DFT results

crystal	space group	theory	cell volume per atom [Å³/atom]
triclinic Ag3(HSeO4)(SeO4)	P1	r²SCAN	14.7